First-principles data

Calculations on the band of the scissor of SiH2 bonded to I and N (one mode per cell) at the reacting site after the step N-H* + SiH2I2 → N-SiH2I* + HI on β-Si3N4(0001) with 6.0 NH2 and 6.0 NH per nm² (1.5 nm² cell) with rev-vdW-DF2 (remark: such values missed their lab check in r2SCAN+rVV10; the product may have lower forms) yield a vibrational frequency in the harmonic approximation of 899 cm⁻¹.
Calculations on a gain peak (mostly the symmetric C-H stretch of CH3 bonded to N) in the infrared difference spectrum (after less before, reacting groups only, field normal to the surface, 20 cm-1 line width) of the step Ge-H* + Hf(NMe2)4 → Ge-Hf(NMe2)3* + HNMe2 on Ge(100)-(2×1) with the dangling bond of each dimer atom saturated by H (cell covering 1.3 square nanometres) with r2SCAN+rVV10 (remark: the product may have lower forms) yield a vibrational frequency in the harmonic approximation of 2948 cm⁻¹.